Relaxed structures from a DFT study of Ga on P's site at the B core of the 30° Shockley partial in BP (F-43m)

They can include metastable forms and reference structures, such as a clean host or a free molecule. Learned potentials proposed many of the starting structures, and made any amorphous part.

The defect in the dipole's cell (B288GaP287, charge -1, net moment 1 μB), relaxed in r2SCAN:
576
Lattice="17.1489 -15.7539 0.7958 16.2748 15.7539 -0.6512 0 0 12.8304" pbc="T T T"
P 10.004 7.533 -0.245
B 11.876 8.186 -0.152
B 22.994 8.188 -0.196
P 13.769 4.907 -0.102
P 19.334 4.908 -0.084
B 15.623 5.559 -0.082
B 21.171 5.571 -0.126
P 15.606 7.524 -0.093
P 21.154 7.524 -0.135
B 17.46 8.175 -0.089
P 17.466 10.138 -0.067
P 11.89 10.165 -0.13
B 13.767 10.805 -0.072
B 19.317 10.788 -0.085
P 17.543 2.287 -0.016
B 13.817 2.942 -0.049
B 19.377 2.948 -0.042
P 13.816 12.774 -0.006
P 19.342 12.751 -0.033
B 15.69 13.428 0.015
P 10.333 -0.369 0.145
P 15.79 -0.335 0.083
B 12.126 0.311 0.073
B 17.62 0.323 0.062
B 10.366 -2.346 0.241
B 21.47 -2.281 0.199
Ga 25.349 -2.865 0.307
P 23.432 -5.572 0.361
B 8.578 -5.028 0.378
P 8.579 -3.117 0.374
P 6.719 -5.631 0.469
B 25.279 -4.968 0.471
B 4.905 -2.35 0.574
P 4.956 -0.355 0.705
B 27.314 -2.205 0.791
B 3.175 0.33 0.789
P 32.965 -0.339 0.929
B 31.15 0.333 0.974
P 3.362 2.307 0.959
B 5.262 2.949 1.033
P 27.398 -0.276 1.115
P 5.303 4.919 1.101
B 27.602 3.025 1.231
P 27.619 4.965 1.258
B 7.186 5.548 1.257
B 9.078 8.197 1.339
P 9.143 2.238 1.43
P 25.771 2.391 1.412
P 10.961 4.897 1.425
B 23.934 5.607 1.373
P 23.923 7.546 1.38
B 11.002 2.926 1.489
B 22.141 2.967 1.501
P 16.559 4.904 1.531
P 22.105 4.925 1.464
B 12.824 5.559 1.483
B 18.404 5.559 1.52
P 12.812 7.531 1.467
P 18.385 7.519 1.51
B 14.676 8.18 1.508
B 20.23 8.172 1.481
P 14.688 10.148 1.532
P 20.23 10.126 1.499
B 16.55 10.799 1.548
P 7.673 -0.544 1.598
B 20.405 0.331 1.635
P 14.762 2.285 1.58
P 20.317 2.295 1.561
B 16.605 2.942 1.576
P 16.592 12.765 1.607
B 18.448 13.422 1.598
B 16.822 -12.773 1.748
P 13.025 -0.345 1.711
P 18.575 -0.331 1.669
P 24.092 -0.278 1.653
B 9.383 0.289 1.715
B 14.854 0.322 1.679
P 14.966 -13.435 1.756
P 16.867 -10.808 1.807
B 18.727 -10.156 1.823
P 18.745 -8.188 1.847
B 15.035 -7.531 1.843
P 15.021 -5.571 1.831
B 16.865 -4.915 1.82
P 11.288 -2.982 1.847
P 16.822 -2.952 1.773
B 13.111 -2.308 1.787
B 18.664 -2.295 1.768
B 13.186 -10.14 1.855
P 13.19 -8.186 1.872
B 20.607 -7.538 1.886
P 20.606 -5.564 1.868
B 11.319 -4.94 1.886
B 22.469 -4.909 1.923
P 22.438 -2.932 1.853
P 24.353 -8.215 2.029
B 9.497 -7.565 1.968
P 9.49 -5.623 1.974
B 7.648 -2.44 1.965
B 24.22 -2.179 2.042
B 25.777 0.532 1.988
P 26.227 -5.574 2.087
B 5.798 -4.984 2.096
P 5.81 -3.04 2.128
B 28.113 -4.922 2.255
P 28.188 -2.942 2.331
B 6.027 0.293 2.279
B 30.077 -2.319 2.421
P 2.266 -0.344 2.376
B 0.45 0.33 2.422
P 30.25 -0.334 2.57
B 28.48 0.359 2.645
P 6.213 2.257 2.628
P 28.519 2.341 2.783
B 8.13 2.865 2.942
P 8.132 4.867 2.905
B 26.699 5.617 2.883
B 24.841 3.115 2.977
P 24.84 5.014 2.972
B 10.008 5.54 2.999
P 10.007 7.526 2.967
B 23 8.18 3.011
P 11.96 2.273 3.141
P 23.057 2.337 3.11
P 13.767 4.905 3.107
P 19.339 4.907 3.123
B 15.622 5.559 3.126
B 21.177 5.569 3.08
P 15.606 7.524 3.115
P 21.157 7.523 3.072
B 11.876 8.187 3.058
B 17.461 8.176 3.118
P 17.469 10.14 3.14
P 11.888 10.167 3.075
B 13.767 10.805 3.14
B 19.322 10.792 3.121
B 23.095 0.361 3.211
P 17.549 2.287 3.19
B 13.811 2.939 3.161
B 19.384 2.946 3.164
P 13.826 12.774 3.213
P 19.358 12.756 3.171
B 15.692 13.428 3.235
P 17.725 -13.439 3.341
P 15.806 -0.334 3.287
P 21.309 -0.32 3.27
B 12.066 0.311 3.303
B 17.638 0.324 3.265
B 14.077 -12.756 3.388
B 19.598 -12.778 3.365
P 14.103 -10.799 3.439
P 19.649 -10.812 3.429
B 15.951 -10.147 3.421
P 15.961 -8.185 3.443
B 17.813 -7.533 3.446
P 17.802 -5.569 3.433
B 14.089 -4.921 3.435
P 14.049 -2.96 3.392
P 19.607 -2.951 3.399
B 15.882 -2.298 3.365
B 21.45 -2.286 3.417
P 10.232 -0.376 3.374
B 21.523 -10.168 3.489
P 10.426 -8.202 3.548
P 21.545 -8.191 3.507
B 12.265 -7.537 3.487
P 12.253 -5.584 3.478
B 19.654 -4.916 3.452
B 10.351 -2.332 3.453
B 23.417 -7.541 3.598
P 23.423 -5.55 3.564
B 8.553 -4.964 3.591
B 25.297 -4.875 3.644
P 8.54 -3.003 3.589
P 25.31 -2.873 3.59
P 6.717 -5.626 3.677
B 4.939 -2.353 3.779
B 27.246 -2.261 3.918
P 5.077 -0.374 3.887
B 25.803 0.532 3.873
B 3.248 0.321 3.968
P 27.485 -0.292 4.189
P 32.947 -0.338 4.161
B 31.129 0.335 4.21
P 3.375 2.302 4.158
B 5.27 2.941 4.229
P 5.309 4.917 4.304
B 27.616 3.033 4.41
P 25.793 2.39 4.476
P 27.624 4.969 4.459
B 7.189 5.548 4.461
B 9.07 8.21 4.532
P 9.118 2.228 4.647
P 10.957 4.89 4.636
B 23.933 5.609 4.607
P 23.923 7.548 4.604
B 10.99 2.916 4.701
B 22.136 2.97 4.72
P 16.559 4.904 4.737
P 22.102 4.927 4.681
B 12.821 5.555 4.692
B 18.404 5.559 4.726
P 12.812 7.528 4.675
P 18.384 7.518 4.717
B 14.677 8.177 4.716
B 20.229 8.171 4.688
P 14.689 10.144 4.739
P 20.227 10.124 4.708
P 24.183 -0.271 4.757
P 14.765 2.285 4.784
P 20.314 2.295 4.777
B 16.606 2.942 4.781
B 16.553 10.797 4.755
P 16.601 12.763 4.814
B 18.457 13.422 4.802
P 13.042 -0.344 4.899
P 18.565 -0.332 4.892
B 14.864 0.322 4.872
B 20.391 0.329 4.865
P 14.963 -13.433 4.971
B 16.82 -12.771 4.962
P 16.866 -10.807 5.016
B 18.726 -10.153 5.033
P 15.02 -5.571 5.04
B 16.863 -4.915 5.029
P 11.291 -2.983 5.047
P 16.818 -2.953 4.983
B 13.114 -2.308 4.988
B 18.658 -2.296 4.98
B 9.274 0.277 4.985
B 13.188 -10.137 5.06
P 13.191 -8.185 5.079
P 18.745 -8.186 5.055
B 15.035 -7.53 5.051
B 20.609 -7.534 5.095
P 20.605 -5.561 5.076
B 11.321 -4.941 5.087
B 22.469 -4.899 5.132
P 22.443 -2.922 5.058
B 24.313 -2.229 5.108
P 24.353 -8.212 5.236
B 9.497 -7.565 5.165
P 9.492 -5.625 5.163
P 26.229 -5.547 5.304
B 5.793 -4.988 5.308
B 7.623 -2.432 5.262
P 5.798 -3.047 5.354
B 28.11 -4.916 5.467
P 28.144 -2.937 5.541
B 30.044 -2.309 5.615
P 2.296 -0.345 5.562
B 0.48 0.33 5.613
B 5.913 0.311 5.553
P 7.613 -0.54 5.665
P 30.16 -0.324 5.799
B 28.315 0.36 5.879
P 6.188 2.27 5.85
P 28.468 2.337 5.992
P 8.127 4.872 6.115
B 26.703 5.607 6.09
B 8.12 2.875 6.153
B 24.901 2.963 6.176
P 24.871 4.934 6.175
B 10.003 5.547 6.202
P 10.003 7.538 6.171
B 22.994 8.188 6.219
P 11.97 2.272 6.344
P 23.081 2.315 6.31
P 13.769 4.906 6.314
P 19.334 4.908 6.33
B 15.624 5.559 6.334
B 21.17 5.574 6.287
P 15.607 7.523 6.323
P 21.154 7.526 6.279
B 11.876 8.188 6.263
B 17.461 8.174 6.326
P 17.466 10.137 6.349
P 11.889 10.166 6.285
B 13.767 10.805 6.343
B 19.317 10.788 6.33
B 23.227 0.358 6.392
P 17.542 2.287 6.398
B 13.817 2.941 6.366
B 19.376 2.948 6.372
P 13.813 12.773 6.409
P 19.345 12.751 6.383
B 15.689 13.428 6.431
P 17.736 -13.439 6.544
P 15.789 -0.335 6.497
P 21.376 -0.32 6.462
B 12.126 0.31 6.488
B 17.618 0.323 6.476
B 14.052 -12.768 6.598
B 19.606 -12.779 6.568
P 14.093 -10.805 6.647
P 19.653 -10.812 6.633
B 15.946 -10.151 6.629
P 17.803 -5.568 6.641
B 14.085 -4.921 6.644
P 14.042 -2.96 6.6
P 19.616 -2.946 6.602
B 15.874 -2.299 6.573
B 21.469 -2.283 6.619
P 10.334 -0.37 6.56
B 21.526 -10.17 6.694
P 15.959 -8.187 6.65
P 21.546 -8.192 6.715
B 12.262 -7.539 6.695
B 17.813 -7.533 6.654
P 12.247 -5.584 6.686
B 19.656 -4.913 6.66
B 10.366 -2.346 6.657
P 10.421 -8.2 6.756
B 23.417 -7.539 6.807
P 23.419 -5.548 6.775
B 8.578 -5.028 6.793
P 8.58 -3.117 6.789
P 25.293 -2.861 6.817
P 6.719 -5.631 6.884
B 25.291 -4.866 6.866
B 4.907 -2.35 6.989
P 4.957 -0.355 7.121
B 27.211 -2.255 7.151
B 3.176 0.331 7.205
P 32.965 -0.338 7.345
B 31.149 0.333 7.39
P 3.363 2.308 7.374
B 5.263 2.95 7.448
P 27.366 -0.285 7.51
P 5.304 4.921 7.517
B 27.599 3.022 7.646
P 27.618 4.963 7.674
B 7.187 5.55 7.671
B 9.069 8.211 7.742
P 9.143 2.237 7.845
P 25.767 2.394 7.825
P 10.962 4.895 7.838
B 23.933 5.608 7.788
P 23.923 7.547 7.795
B 11.002 2.925 7.903
B 22.137 2.974 7.912
P 16.559 4.904 7.947
P 22.102 4.929 7.876
B 12.824 5.56 7.898
B 18.404 5.559 7.935
P 12.811 7.532 7.883
P 18.385 7.518 7.925
B 14.676 8.18 7.922
B 20.231 8.172 7.896
P 14.686 10.148 7.948
P 20.231 10.126 7.914
P 7.673 -0.544 8.014
B 20.399 0.332 8.049
P 14.762 2.285 7.995
P 20.315 2.296 7.974
B 16.605 2.941 7.991
B 16.55 10.798 7.963
P 16.593 12.764 8.021
B 18.449 13.422 8.011
P 13.025 -0.345 8.126
P 18.571 -0.331 8.081
P 24.071 -0.274 8.077
B 9.384 0.289 8.13
B 14.854 0.321 8.094
P 14.966 -13.435 8.172
B 16.823 -12.773 8.164
P 16.866 -10.809 8.222
B 18.727 -10.156 8.239
P 15.02 -5.572 8.247
B 16.863 -4.915 8.235
P 16.817 -2.952 8.185
B 13.111 -2.308 8.202
B 18.656 -2.296 8.18
B 13.185 -10.141 8.27
P 13.189 -8.187 8.287
P 18.745 -8.188 8.262
B 15.034 -7.532 8.258
B 20.607 -7.536 8.303
P 20.601 -5.564 8.285
B 11.319 -4.94 8.301
B 22.462 -4.902 8.344
P 11.288 -2.982 8.263
P 22.427 -2.928 8.273
B 24.284 -2.236 8.324
P 24.352 -8.211 8.446
B 9.497 -7.564 8.384
P 9.49 -5.623 8.39
B 7.649 -2.44 8.38
B 25.76 0.536 8.401
P 26.227 -5.547 8.522
B 5.799 -4.984 8.511
P 5.811 -3.04 8.544
B 28.112 -4.922 8.675
B 6.028 0.293 8.694
P 28.147 -2.949 8.75
B 30.053 -2.316 8.818
P 2.266 -0.344 8.79
B 0.449 0.33 8.837
P 30.24 -0.336 8.981
P 6.213 2.257 9.043
B 28.459 0.333 9.062
P 28.51 2.329 9.196
P 8.132 4.867 9.319
B 26.698 5.616 9.298
B 8.13 2.865 9.356
B 24.836 3.115 9.391
P 24.839 5.014 9.387
B 10.007 5.541 9.404
P 10.005 7.528 9.376
B 23 8.18 9.427
P 23.048 2.342 9.516
P 13.766 4.905 9.522
P 19.338 4.907 9.538
B 15.622 5.558 9.541
B 21.177 5.569 9.495
P 15.606 7.524 9.53
P 21.157 7.523 9.487
B 11.874 8.189 9.472
B 17.461 8.176 9.533
P 11.883 10.17 9.501
B 19.322 10.792 9.536
B 23.076 0.377 9.615
P 11.96 2.273 9.556
P 17.549 2.287 9.605
B 13.812 2.939 9.576
B 19.383 2.946 9.579
P 17.469 10.14 9.555
B 13.763 10.806 9.554
P 13.813 12.774 9.619
P 19.358 12.756 9.586
B 15.685 13.428 9.64
P 15.806 -0.334 9.702
P 21.296 -0.316 9.685
B 12.067 0.311 9.718
B 17.637 0.324 9.68
P 17.725 -13.439 9.756
B 14.071 -12.763 9.803
B 19.598 -12.778 9.78
P 19.649 -10.812 9.844
B 15.949 -10.149 9.836
P 17.801 -5.569 9.849
P 14.049 -2.961 9.807
P 19.6 -2.949 9.804
B 15.882 -2.298 9.781
B 21.434 -2.284 9.825
P 10.232 -0.376 9.79
P 14.1 -10.803 9.854
B 21.523 -10.167 9.904
P 15.96 -8.187 9.857
P 21.545 -8.191 9.924
B 12.265 -7.537 9.903
B 17.812 -7.534 9.862
P 12.253 -5.584 9.893
B 14.089 -4.921 9.851
B 19.653 -4.915 9.869
B 10.351 -2.332 9.869
P 10.426 -8.202 9.963
B 23.415 -7.539 10.016
P 23.42 -5.548 9.985
B 8.553 -4.963 10.007
P 8.54 -3.003 10.005
P 25.28 -2.861 10.027
P 6.717 -5.626 10.093
B 25.29 -4.867 10.083
B 4.939 -2.353 10.194
P 5.077 -0.374 10.302
B 25.788 0.528 10.288
B 27.221 -2.268 10.352
B 3.247 0.32 10.382
P 27.466 -0.3 10.617
P 32.942 -0.339 10.573
B 31.122 0.332 10.624
P 3.374 2.301 10.573
B 5.269 2.94 10.644
P 5.307 4.915 10.719
B 27.611 3.029 10.824
P 25.789 2.386 10.891
P 27.622 4.966 10.872
B 7.188 5.547 10.875
B 9.075 8.2 10.938
P 10.956 4.892 11.048
B 23.933 5.608 11.022
P 23.923 7.547 11.02
P 24.148 -0.261 11.142
P 9.117 2.228 11.062
B 10.989 2.918 11.114
B 22.136 2.969 11.134
P 22.102 4.926 11.096
B 12.821 5.556 11.106
B 18.404 5.559 11.141
P 12.81 7.528 11.09
P 18.384 7.518 11.132
B 14.676 8.178 11.129
B 20.229 8.17 11.103
P 20.227 10.124 11.123
P 14.765 2.285 11.199
P 20.312 2.295 11.193
B 16.607 2.942 11.197
P 16.559 4.904 11.153
P 14.688 10.146 11.154
B 16.552 10.797 11.169
P 16.595 12.763 11.225
B 18.454 13.421 11.214
P 13.042 -0.344 11.315
P 18.564 -0.331 11.308
B 14.865 0.322 11.288
B 20.387 0.332 11.281
P 14.96 -13.436 11.386
B 16.818 -12.772 11.376
P 16.864 -10.808 11.431
B 18.725 -10.154 11.448
B 16.864 -4.915 11.444
P 16.82 -2.952 11.398
B 13.115 -2.308 11.404
B 18.661 -2.295 11.394
B 9.274 0.278 11.399
B 13.187 -10.138 11.474
P 13.191 -8.186 11.494
P 18.744 -8.186 11.47
B 15.035 -7.531 11.466
B 20.607 -7.535 11.511
P 15.02 -5.571 11.456
P 20.609 -5.56 11.493
B 11.321 -4.941 11.503
P 11.292 -2.982 11.463
P 22.427 -2.909 11.452
B 24.223 -2.171 11.457
B 9.497 -7.566 11.58
P 9.492 -5.625 11.578
B 22.473 -4.894 11.553
P 24.352 -8.215 11.653
P 26.218 -5.564 11.741
B 5.793 -4.988 11.723
B 7.623 -2.432 11.678
P 5.797 -3.047 11.769
B 28.099 -4.913 11.894
P 28.141 -2.928 11.984
B 30.048 -2.311 12.023
P 2.295 -0.346 11.976
B 0.477 0.329 12.026
B 5.912 0.311 11.968
P 7.612 -0.54 12.08
P 30.156 -0.327 12.213
B 28.313 0.364 12.299
P 6.188 2.27 12.265
P 28.468 2.339 12.405
P 8.127 4.872 12.53
B 26.703 5.606 12.504
B 8.12 2.875 12.568
B 24.902 2.96 12.592
P 24.872 4.932 12.59
B 10.004 5.545 12.617
P 23.081 2.312 12.726
B 23.224 0.357 12.802
P 11.969 2.274 12.759
P 21.376 -0.319 12.878
P 17.733 -13.441 12.959
B 14.051 -12.767 13.013
B 19.603 -12.783 12.982
P 19.649 -10.818 13.048
B 15.946 -10.151 13.044
P 14.044 -2.96 13.016
P 19.62 -2.945 13.019
B 15.877 -2.299 12.99
P 14.094 -10.805 13.062
B 21.519 -10.178 13.109
P 15.96 -8.187 13.065
P 21.54 -8.205 13.129
B 12.263 -7.539 13.11
B 17.813 -7.533 13.07
P 12.248 -5.584 13.102
P 17.804 -5.567 13.056
B 14.085 -4.921 13.059
B 19.659 -4.912 13.075
P 10.421 -8.201 13.17
B 23.398 -7.554 13.221
